First-principles data

BiSn₄Te₅ (I4/m, tetragonal), S incorporated on the Te sublattice (next to 1 Bi and 5 Sn), 1 out of 15; PET-OMAD-S (machine-learned potential); ΔE_sub -0.07 eV
NaAlI4 (I-4), Ga substituting for Al, 1 in 8; r2SCAN+D3(BJ) (remark: doubtful: it relaxed to a cell whose proportions differ from the given one's by over 8%); ΔE_sub 0.81 eV
Ag₃TeSe₃Br (R3m, rhombohedral), As incorporated on the Se sublattice, 1 out of 12; LAK (remark: doubtful: it includes the strain energy of another functional's geometry); ΔE_sub 1.08 eV
SnZnMg (Cmc2₁, orthorhombic), Ga incorporated on the Zn sublattice, 1 out of 8; r2SCAN+rVV10 (remark: doubtful: it includes the strain energy of another functional's geometry); ΔE_sub 0.27 eV
cupric oxide (P4₂/mmc, tetragonal), Ge incorporated on the O sublattice, 1 out of 16; r2SCAN+rVV10; ΔE_sub 3.11 eV
Al₆PtY₂Ge₄ (R-3m, rhombohedral), Zn incorporated on the Ge sublattice (7-fold site), 1 out of 16; PBEsol; ΔE_sub 0.92 eV
VMo₂ZrS₈ (Pmm2, orthorhombic), As incorporated on the S sublattice (next to 2 Mo and 1 V), 1 out of 16; MS-B86bl (remark: doubtful: it includes the strain energy of another functional's geometry); ΔE_sub 1.62 eV
AlV₃Zr₂ (R-3m, rhombohedral), Sn incorporated on the Al sublattice, 1 out of 4; AM05 (remark: doubtful: it includes the strain energy of another functional's geometry); ΔE_sub -0.14 eV
MnCaC₂O₆ (R-3, rhombohedral), Bi incorporated on the Ca sublattice, 1 out of 4; LAK (remark: doubtful: it includes the strain energy of another functional's geometry); ΔE_sub 7.53 eV
pentatungsten trisilicide (C2/c, monoclinic), Bi incorporated on the W sublattice (15-fold site), 1 out of 20; WC (remark: doubtful: it includes the strain energy of another functional's geometry); ΔE_sub 4.55 eV
L12 TiAl3 (Pm-3m), Zn substituting for Al, 1 in 24; r2SCAN+rVV10 (remark: doubtful: it includes the strain energy of another functional's geometry); ΔE_sub -0.11 eV
Hg₂Cd₂SeTe₃ (P-4m2, tetragonal), Ag incorporated on the Hg sublattice, 1 out of 8; r2SCAN-L (remark: doubtful: it includes the strain energy of another functional's geometry); ΔE_sub 0.40 eV
cubic hafnium pyrovanadate (Pa-3, cubic), Ge incorporated on the O sublattice (next to 2 V), 1 out of 28; optB88-vdW (remark: doubtful: it includes the strain energy of another functional's geometry); ΔE_sub 6.66 eV
Ti3Sn (Pm-3m), Cr substituting for Sn, 1 in 8; r2SCAN; ΔE_sub 1.96 eV
hexagonal lanthanum bromide, Se incorporated on the Br sublattice, 1 out of 18; MACE-MPA-0+D3(BJ) (machine-learned potential); ΔE_sub 1.91 eV
AlZr₆Mg (P4/mmm, tetragonal), In incorporated on the Mg sublattice, 1 out of 4; r2SCAN+rVV10; ΔE_sub -1.45 eV
Sn₃ZrS₄Se₄ (C2/m, monoclinic), As incorporated on the S sublattice (next to 3 Sn), 1 out of 8; HSE06 (remark: doubtful: it includes the strain energy of another functional's geometry); ΔE_sub 1.67 eV
PdTiZr (I4mm, tetragonal), Sc incorporated on the Ti sublattice, 1 out of 9; PBEsol; ΔE_sub -0.09 eV
MgAuIn (F-43m), Cd substituting for In, 1 in 16; PBEsol (remark: doubtful); ΔE_sub 0.26 eV
Pd₂ZrSi₂ (I4/mmm, tetragonal), As incorporated on the Si sublattice, 1 out of 10; LDA (remark: doubtful: it includes the strain energy of another functional's geometry); ΔE_sub 0.79 eV
Ni₂La₂SbP (P-6m2, hexagonal), Cu incorporated on the Ni sublattice (next to 3 Sb), 1 out of 8; r2SCAN; ΔE_sub 0.21 eV
B2 nickel monoaluminide, Be incorporated on the Ni sublattice, 1 out of 16; PET-OMat-S (machine-learned potential); ΔE_sub 1.34 eV
LaIn2BiTe4 (P2/m), Sn substituting for Bi, 1 in 4; PBEsol; ΔE_sub -0.23 eV
Al₈Fe₅ (I-43m, cubic), Bi incorporated on the Fe sublattice (13-fold site), 1 out of 10; SCAN (remark: doubtful: it includes the strain energy of another functional's geometry); ΔE_sub 3.62 eV
Al₂PdIr₂FeTi₂ (P-4m2, tetragonal), In incorporated on the Ir sublattice (8-fold site), 1 out of 8; LDA (remark: doubtful: it includes the strain energy of another functional's geometry); ΔE_sub 3.36 eV
Pd₅YMg₂ (I4/mmm, tetragonal), Sn incorporated on the Mg sublattice, 1 out of 8; HSE06 (remark: doubtful: it includes the strain energy of another functional's geometry); ΔE_sub -0.08 eV
CdPb₃S₄ (Imm2, orthorhombic), In incorporated on the Pb sublattice (5-fold site), 1 out of 9; HSE06 (remark: doubtful: it includes the strain energy of another functional's geometry); ΔE_sub 0.47 eV
TaWMoP3 (P-6m2), Zr substituting for Ta (site 1 of 2), 1 in 6; SCAN+rVV10 (remark: doubtful: it includes the strain energy of another functional's geometry); ΔE_sub -0.84 eV
In₄Pt₃ (R-3m, rhombohedral), Cd incorporated on the In sublattice (7-fold site), 1 out of 16; HSE06; ΔE_sub 0.44 eV
Ni₂ScGe₃ (Fmmm, orthorhombic), Co incorporated on the Ni sublattice (5-fold site), 1 out of 8; r2SCAN; ΔE_sub 0.44 eV
Sn₄InCu₃Sr₂ (C222, orthorhombic), La incorporated on the Sr sublattice, 1 out of 6; r2SCAN+SOC (remark: doubtful: it includes the strain energy of another functional's geometry); ΔE_sub -0.52 eV
Ir₄La₂AsP₃ (P-4m2, tetragonal), Si incorporated on the As sublattice, 1 out of 4; HSE06; ΔE_sub -0.58 eV